{"compound": "MoC", "space_group": "P-6m2", "system": "Fe migration by the vacancy mechanism, on Mo's site, paired with a vacancy of Mo", "method": "PBEsol on r2SCAN geometries", "remark": "not checked against measurements", "solute–vacancy binding energy (positive = attractive) [eV]": 0.13}
{"compound": "amorphous Ga-Zn mixed oxide with a molar Ga-to-Zn ratio of 1:1", "system": "O atom (bonded to 2 Ga and 1 Zn; 3.16 Å from the defect) at an O vacancy holding two H (charge +2; as one H on metal and a hydroxyl; the missing O was bonded to 2 Ga and 1 Zn; nearest metals Ga at 1.9 Å, Ga at 1.9 Å, Ga at 3.5 Å, Zn at 3.8 Å and Ga at 3.8 Å)", "method": "HSE06 on r2SCAN geometries", "remark": "such values missed their lab check; a learned potential made the glass; includes a lasting rearrangement of the glass", "nuclear quadrupole coupling constant C_Q of ¹⁷O [MHz]": 6.70}
{"compound": "clean, stepped (001) surface of silicon (2×1, SB steps, rebonded edge)", "system": "reaction C2H2(g) → C2H2* (addition to dangling bonds; one C atom bonds to each site) at two neighbouring rebonded atoms at a step's foot (bare Si and bare Si), lateral cell area of 4.73 nm²", "method": "r2SCAN+rVV10", "remark": "a structure isn't fully relaxed; the steps were kept buckled, though a level form with spins is lower in some methods", "change in the product's energy relative to the separated reactants on including ZPE [eV]": 0.15}
{"compound": "a single Ga adatom on monolayer 1T-SnS2", "method": "r2SCAN+rVV10", "remark": "may depend on the cell and k-mesh", "adatom–S bond length (shortest) at the most stable site [angstrom]": 2.73, "vertical adatom height in the most favourable adsorption site, referenced to the clean surface's outermost atom [angstrom]": 1.78, "Bader charge at the most stable site [e]": 0.65, "adatom local spin magnetic moment, magnitude, by Hirshfeld analysis at the energetically most favourable site [μB]": 0.00}
{"compound": "reaction Ru(dmbd)(CO)3* → Ru(CO)3* + dmbd* on Ru(10-15)", "system": "dmbd: 2,3-dimethylbutadiene", "method": "harmonic transition-state theory on RPBE//rev-vdW-DF2", "remark": "it probably has a faster way to split; DFT didn't follow the whole path", "200 °C forward rate constant, log10(k/s⁻¹)": 7.5, "300 °C forward rate constant, log10(k/s⁻¹)": 8.6, "400 °C forward rate constant, log10(k/s⁻¹)": 9.3, "log10(k_rev/s⁻¹) at 300 °C, per site at unit coverages": -4.9, "log10 of the probability of reaction per surface impingement from the gas at 300 °C": 0.0}
{"compound": "NH2/NH-terminated β-Si3N4(0001) (6.0 and 6.0 nm⁻², respectively)", "system": "reaction N-H* + AlH3(NMe3) → N-AlH2(NMe3)* + H2 (first ligand exchange), lateral cell size 1.50 nm²", "method": "r2SCAN+rVV10", "highest occupied orbital energy E_HOMO of the unreacted slab (vacuum level at zero) [eV]": -4.24, "vacuum-referenced LUMO level of the slab prior to the reaction [eV]": -0.54, "transition-state shift in the cell's outward dipole with respect to the surface before the reaction step [e Å]": 0.12}
{"compound": "freestanding Hf0.5Zr0.5O2 membrane with (100) faces and 4 cation layers, derived from the polar oIII polymorph (Pca2_1)", "system": "polar c axis, layer-by-layer Hf/Zr ordering, 2 adsorbed H2O per face per 26 Å² surface unit cell", "method": "r2SCAN on r2SCAN+rVV10 geometries", "remark": "not checked against measurements; sensitive to the arrangement of H", "vacuum level (VL) offset of the +P face with respect to the −P face [eV]": -0.26}
{"compound": "wurtzite AlN", "system": "Ca–Zr complex (Ca_Al–Zr_Al), charge +1, spin 1/2, about C1 symmetry, nucleus: N with 4 Al at 1.85 to 1.91 Å, 2.78 Å from the atom with the most spin", "method": "hybrid DFT (HSE06)", "isotropic ¹⁴N hfcc [MHz]": 3.43, "¹⁴N anisotropic hyperfine constant b (A∥ = a + 2b) [MHz]": 3.08, "¹⁴N nuclear quadrupole coupling constant [MHz]": 0.10, "Voronoi spin population of the atom [electrons]": 0.053, "site-projected net spin of s character (PAW sphere) [electrons]": 0.002, "p-projected spin magnetization within the atom's PAW sphere [electrons]": 0.040}
{"compound": "ZrO2:Tb (18.8 cat%) in the monoclinic P21/c phase with compensating V_O on 4.69% of sites", "system": "fully relaxed Zr26Tb6O61 supercell, one special quasi-random structure", "method": "DFT (LDA)", "remark": "not checked against measurements", "mean optical dielectric constant": 5.05}
{"compound": "amorphous In-Ga mixed oxide with a molar In-to-Ga ratio of 1:1", "system": "O atom (bonded to 2 In and 2 Ga at 1.84 to 2.53 Å), defect-free, melt-quenched sample 7", "method": "HSE06 on r2SCAN geometries", "remark": "such values missed their lab check; a learned potential made the glass", "nuclear quadrupole coupling constant C_Q of ¹⁷O [MHz]": -3.79}
{"compound": "non-crystalline In–Ga–Zn oxide with [In]:[Ga]:[Zn] = 5:1:6", "system": "O atom (of a hydroxyl; neighbours Zn at 1.96 Å (which has 4 O), Ga at 2.15 Å (5 O), In at 2.31 Å (5 O); H at 0.991 Å; 0.99 Å from the defect) at interstitial H (charge -1; as a hydroxyl; nearest metals Ga at 2.4 Å, In at 2.5 Å, Ga at 2.5 Å, Zn at 2.6 Å and Zn at 2.6 Å)", "method": "HSE06 ΔSCF on r2SCAN geometries", "remark": "a learned potential made the glass; it may ionize in a larger cell; metals trap two of the electrons, and in HSE06 such forms are almost never as stable as charge +1; includes a lasting rearrangement of the glass; without the cell's charged background, about 0.2 eV higher per unit of positive charge", "O 1s core-level shift (CLS) from the mean O binding energy in the pristine film [eV]": 1.19}
{"compound": "SiH2I2* → SiHI2* + H* on the Si-terminated TaSi2(10-12) surface with 7.9 CH3O/nm² preadsorbed", "system": "lateral cell area: 1.53 nm²", "method": "RPBE//rev-vdW-DF2", "remark": "the layer has a lower arrangement that the search missed; the surface itself rearranges; counts from the reactant's rearranged layer; the top may be too high, as its layer is in a higher form than the reactant's; the search may have missed a lower arrangement of the layer; may include a further rebuilding of the surface", "ETS relative to the gas-phase reactant [eV]": 2.96}
{"compound": "non-crystalline In–Ga–Zn oxide with [In]:[Ga]:[Zn] = 3:1:1", "system": "O atom (bonded to 2 In and 1 Ga; 3.10 Å from the defect) at interstitial H (charge -1; as a hydroxyl; nearest metals Ga at 2.5 Å, In at 2.7 Å, Ga at 2.7 Å, In at 2.9 Å and Ga at 3.1 Å)", "method": "DFT (r2SCAN)", "remark": "such values missed their lab check; a learned potential made the glass; it may ionize in a larger cell; metals trap two of the electrons, and in HSE06 such forms are almost never as stable as charge +1; includes a lasting rearrangement of the glass", "nuclear quadrupole coupling constant C_Q of ¹⁷O [MHz]": 3.99, "EFG tensor asymmetry": 0.53}
{"compound": "bare θ-TaN(0001), ending in Ta", "system": "ordered monolayer of the phosphonic acid C8H19O3P (R-PO(OH)2 → RPO3H* + ½ H2, R = octyl), coverage 4.48 molecules nm⁻², 1 per surface cell", "method": "rev-vdW-DF2", "remark": "not checked against measurements; the uncoated surface has a lower, rebuilt form", "reaction energy per molecule relative to the uncoated surface and gas-phase molecules (negative = favorable) [eV]": -3.69, "monolayer formation energy per unit area from the uncoated surface and the gas (negative if favourable) [eV/nm²]": -16.5}
{"compound": "SiO2/Ge(001)", "system": "O atom (bonded to 1 P at 1.61 Å and 1 Si at 1.64 Å with an angle of 140°; bonded to the added P; 0.8 Å into the amorphous SiO2 from the interface) at a Ge dangling bond (backed by two Ge and one O) with P in place of the Ge (charge 0; 0.6 Å into the Ge from the interface) in a stack", "method": "HSE06 ΔSCF", "remark": "atoms' shifts narrowly missed their lab check; one small model of the interface", "O 1s binding energy shift relative to the average inside the defect-free amorphous SiO2 [eV]": -0.40}
{"compound": "CHCHCCHCHCO* → CHCHCCHCH* + CO* on Rh(100)", "method": "rev-vdW-DF2", "remark": "not checked against measurements", "reaction energy with each species adsorbed separately [eV]": -0.57}
{"compound": "Si (Fd-3m) doped with 0.781 at.% substitutional In (3.9×10²⁰ cm⁻³)", "system": "neutral dopants in a periodic supercell, undoped r2SCAN lattice parameters, without SOC", "method": "LAK on r2SCAN geometries", "remark": "not checked against measurements", "penetration of the Fermi level into the valence band [eV]": 0.148, "E_CBM − EF [eV]": 1.145}
{"compound": "Ge(111), with one Cl on each top Ge atom, after adsorbing 21.7 O per nm²", "system": "1.25 nm² cell", "method": "RPBE//r2SCAN+rVV10", "remark": "a rebuilt layer, which a real surface needn't reach; r2SCAN+rVV10 missed its lab check on level shifts", "change in the vacuum level from the unmodified surface, with potentials aligned deep in the slab [eV]": -0.35}
{"compound": "gas-phase ligand exchange between SiH(CH3)3 and SiCl(CH3)3 to form SiHCl(CH3)2 and Si(CH3)4", "method": "PW6B95-D3(BJ)//ωB97X-D3(BJ)", "remark": "not checked against measurements", "TS enthalpy at 298 K relative to separated reactants (singlet pathway, step 2 of 2) [kJ mol⁻¹]": 213.9}
{"compound": "charge-compensated Y-doped tetragonal ZrO2 (P42/nmc) with Y on 12.5% of cation sites and vacancies on 3.12% of O sites", "system": "epitaxially strained to the (001) plane of the polar phase at -2% biaxial strain, in its own lowest-energy orientation, single Zr28Y4O62 SQS", "method": "r2SCAN+rVV10", "Q_Bader(Y), mean [e]": 2.26, "Q_Bader(Zr), mean [e]": 2.69, "Q_Bader(O), mean [e]": -1.36}
{"compound": "a-Mo36Si54C10", "system": "formed by rapid cooling of the melt", "method": "r2SCAN on PBEsol geometries", "remark": "some light atoms bonded to each other; a learned potential made the glass", "Fermi-level density of states [states/(eV atom)]": 0.40}
{"compound": "[Mn(SO4)(OH)(H2O)4]⁻ in aqueous solution", "system": "octahedral, sextet, ligand bound by 1 sulfuryl O; ligand, in any protonation state: sulfate", "method": "B3LYP-D4/C-PCM with 12 explicit outer waters", "mean d(Mn–Osulfuryl) [angstrom]": 2.213, "mean bond length ⟨Mn–OH⟩ [angstrom]": 2.087, "average Mn–O distance to the coordinated water molecules [angstrom]": 2.278, "nHB donated to outer-shell waters": 7, "number of H-bonds accepted by the solute from the outer waters": 9}
{"compound": "clean rutile SnO2(110) slab", "system": "ordered monolayer of the thiol C12H10S (R-SH → RS* + H*, R = biphenyl-4-yl, H* on a surface anion), coverage 2.33 molecules nm⁻², 1 per surface cell", "method": "rev-vdW-DF2", "remark": "this kind of calculation missed its lab check; sensitive to the slab's thickness", "height of the monolayer's topmost atom above that of the uncoated surface, excluding hydrogen atoms [angstrom]": 5.7}
{"compound": "aqueous-phase deprotonation step [ScF3(H2O)3] → [ScF3(OH)(H2O)2]⁻ + H⁺", "method": "PBE0-D3(BJ)/SMD//B3LYP-D4 with no outer waters and a literature proton hydration energy", "remark": "the same calculation in ωB97M-V/SMD missed its lab check; the method's mean absolute error on like measurements is 4.1 log units", "ionisation constant pKa at 25 °C": 11.6}
{"compound": "Si (Fd-3m) doped with 1.56 at.% substitutional Zn (7.7×10²⁰ cm⁻³)", "system": "neutral dopants in a periodic supercell, undoped r2SCAN lattice parameters, without SOC", "method": "LAK on r2SCAN geometries", "remark": "not checked against measurements; its carriers are neither clearly free nor bound", "change in CBM energy due to doping, with the host atom cores as reference [eV]": 0.086, "retained spectral weight at the conduction band minimum (CBM) [%]": 98, "Zn character at the bottom of the conduction band [%]": 1.0, "CBM spin splitting (minority − majority) [eV]": 0.009}
{"compound": "amorphous In-Ga-Zn oxide (In:Ga:Zn = 3:2:1)", "system": "Zn atom (bonded to 4 O; 3.59 Å from the defect) at interstitial H (charge -1; as H on metal; nearest metals Ga at 1.6 Å, In at 2.3 Å, Zn at 2.7 Å, In at 2.8 Å and In at 3.3 Å)", "method": "LAK on r2SCAN geometries", "remark": "such values missed their lab check; a learned potential made the glass; usually not the lowest form at this charge", "⁶⁷Zn quadrupolar coupling constant C_Q [MHz]": 28.1}
{"compound": "C interstitial at the Al-terminated θ-CuAl2(001)–Ta-terminated WC-type TaN(0001) coincidence interphase boundary", "system": "1 solute per 1.08 nm², 3:15 surface unit cell match, twist angle 15°, TaN strain 0.1% and -3.7%", "method": "DFT (r2SCAN)", "remark": "this method missed its lab check; an idealized interface, with no sites tried inside the TaN; the fracture surfaces are metastable; may depend strongly on the coverage; the host has moments that may be an artifact; the conductor would break within itself first", "ΔW_sep per solute atom (Rice-Wang), solute on the TaN fracture surface, negative for embrittlement [eV]": -0.89, "solute-induced change in the work of separation per unit area, with the solute left on the TaN fracture surface [J/m²]": -0.13}
{"compound": "AlAs (F-43m) with Cd replacing 3.12% of the Al atoms (6.8×10²⁰ cm⁻³)", "system": "neutral dopants in a periodic supercell, undoped r2SCAN lattice parameters, without SOC", "method": "TASK on r2SCAN geometries", "remark": "not checked against measurements", "penetration of the Fermi level into the valence band [eV]": 0.115, "E_CBM − EF [eV]": 2.467}
{"compound": "amorphous In-Zn mixed oxide with a molar In-to-Zn ratio of 5:1", "system": "O atom (bonded to 4 In; 3.47 Å from the defect) at an O vacancy holding one H (charge +1; as H on metal; the missing O was bonded to 2 In and 1 Zn; nearest metals Zn at 1.9 Å, In at 2.2 Å, In at 2.5 Å, Zn at 3.2 Å and In at 3.2 Å)", "method": "DFT (r2SCAN)", "remark": "such values missed their lab check; a learned potential made the glass", "nuclear quadrupole coupling constant C_Q of ¹⁷O [MHz]": 3.54, "EFG tensor asymmetry": 0.28}
{"compound": "amorphous Ta2O5 with 4.7 OH per nm²", "system": "N atom (in C6H18N3Ta; bonded to 2 C and Ta; one of 3 alike) of the adsorbed product of the step O-H* + O-Ta(NMe2)4* → (O)2Ta(NMe2)3* + HNMe2 (earlier: Ta(NMe2)5 binds at O-H and loses NMe2 as HNMe2), coverage 0.79 per nm²", "method": "r2SCAN ΔSCF on r2SCAN+rVV10 geometries", "remark": "its lab check passed, but had no case like this; one small patch, and a learned potential made the glass; the surface is metastable, as it has a lower form; the product may have lower forms", "N 1s core ionization energy (relative to the vacuum level of the surface with no adsorbate, calibrated using one experimental peak) [eV]": 403.63}
{"compound": "sphalerite-type CdTe", "system": "Ge-on-Cd substitution (Ge_Cd), spin magnetic moments of 0 and 1 μB in charge states +2 and +1, respectively", "method": "DD-r2SCAN", "remark": "such values missed their lab check", "emission FWHM at 0 K for electron capture in charge state +2 [eV]": 0.18, "emission bandwidth at 0 K for hole capture by a center of charge +1 [eV]": 0.16}
{"compound": "theta-Al2O3", "system": "Si–H complex (Si_Al–H_i), charge +1, spin 1/2, on the Al site with 4 O at a mean 1.77 Å, about C1 symmetry, nucleus: Al with 6 O at 1.86 to 1.99 Å, 4.0 Å from the atom with the most spin", "method": "hybrid DFT (HSE06)", "remark": "this charge is never the stable one", "quadrupole coupling constant CQ(²⁷Al) [MHz]": 3.60, "asymmetry parameter of the electric-field-gradient (EFG) tensor": 0.27, "Voronoi spin population of the atom [electrons]": 0.006, "site-projected net spin of s character (PAW sphere) [electrons]": 0.002, "p-projected spin magnetization within the atom's PAW sphere [electrons]": 0.003, "d-orbital spin population in the atom's PAW sphere [electrons]": 0.001}